HfZrO₄ (Pc), Al–Y defect pair (Al_{Hf}–Y_{Zr}), polar orthorhombic phase, Hf and Zr in alternate (001) planes, charge -1, spin 1/2, about C1 symmetry, nucleus: Hf with 7 O at 2.03 to 2.28 Å, 4.63 Å from the atom with the most spin
functional: HSE06
remark: this charge is never the stable one; the isotropic part lacks core polarization
principal ¹⁷⁷Hf hyperfine value (smallest in size): 2.47 MHz
principal ¹⁷⁷Hf hyperfine value (middle in size): 2.51 MHz
principal ¹⁷⁷Hf hyperfine value (largest in size): 4.58 MHz

NiGe (Pnma), MnP-type phase, lattice parameters b < a < c, shear deformation in the (010)[001] system with relaxation of the other stresses
functional: r2SCAN
strain energy (at 10.5% shear strain): 28.5 meV/atom

OH on clean monoclinic ZrO₂(001), non-dissociative adsorption, θ = 0.93 nm⁻²
functional: r2SCAN+rVV10
remark: not checked against measurements; the surface is metastable, as it has a lower form; a bond of the surface opens
adsorption energy (negative if bound): -2.53 eV

Rh(C2H4)2(acac) adsorbed on Rh(111) precovered with 10.2 H per nm², 1.57 nm² cell, acac: acetylacetonate
functional: rev-vdW-DF2
net Bader charge on the adsorbate: -0.31 e
work function change on adsorption: -1.02 eV
highest harmonic wavenumber of the adsorbate: 3111 cm-1